Simulation summary

compound  symmetry  functional  surface energy [J/m2]
(10-12)-oriented Ti4SiN3 surface  P63/mmc  GGA-PBEsol  2.1